{"formula": "wurtzite GaN", "sg": "P63mc", "case": "interstitial F next to interstitial F, in its lowest form at each charge", "xc": "DD-r2SCAN", "remark": "not checked against measurements", "P_min (q = -2, E_F at VBM), lowest principal value of the elastic dipole tensor P_ij (P > 0 for expansion) [eV]": 15.6, "intermediate principal value of the force dipole tensor (elastic dipole, positive for dilation of the crystal) in the -2 charge state, E_F at the valence band top [eV]": 17.4, "largest principal value of the elastic dipole tensor in charge state -2 with the Fermi level at the VBM (positive for lattice expansion) [eV]": 33.6}